crystal & symmetry & case & theory & remark & effective mass of electrons [m_0] & experiment \\
\hline
K2TiMoO6 & Amm2 & - & r²SCAN & - & 1.26 & - \\
beta-tridymite SiO2 & P63/mmc & +2.4% uniaxial strain along [11-20] & r²SCAN & - & 0.60 & SiO2 (amorphous): electron mass = 0.5 m_e (film, tunnelling effective mass, thermally grown thin oxide, Fowler-Nordheim tunnelling) \\
InGaAl4N6 & Cm & +1.6% biaxial strain in the (100) plane, other dimensions held & GGA-PBEsol & - & 0.24 & - \\
Sr2InTaO6 & P4/mmm, no. 123 & - & AM05 & - & 0.43 & - \\
BiSbSe2Te & R3m, no. 160 & - & GLLB-SC & - & 0.15 & - \\
Cd7ZnSe8 & P3m1 & +3.6% shear strain between [11-20] and [0001] & r²SCAN & - & 0.10 & - \\
ZrTiO4 & Cm, no. 8 & -1.6% [010] uniaxial strain & DFT-LDA & doubtful & 2.40 & - \\
HfTiS4 & P3m1 & - & LDA (VWN) & - & 0.98 & - \\
KAuBr2 & P-3m1, no. 164 & - & optB88-vdW & - & 0.30 & - \\
K2SeBr6 & Fm-3m, no. 225 & - & GLLB-SC & - & 0.37 & - \\
ZnCdHgSe3 & P3m1, no. 156 & - & r²SCAN+SOC & - & 0.05 & - \\
Al5B2N7 & R3m & - & DFT-LDA & - & 0.38 & - \\
Al4B4N7P & Pmm2, no. 25 & - & DFT-LDA & - & 0.65 & - \\
ZnHfO3 & R3c, no. 161 & biaxial ε_∥ = -2%, (11-20) plane & GGA-PBEsol & - & 0.39 & - \\
24R-SiC & R3m & -0.75% uniaxial strain along [11-20] & GGA-PBE & - & 0.46 & unstrained SiC (phase not stated): electron mass = 0.6 m_e \\
Zn5Se3Te2 & Imm2, no. 44 & +1% [001] uniaxial strain & GGA-PBEsol & - & 0.08 & - \\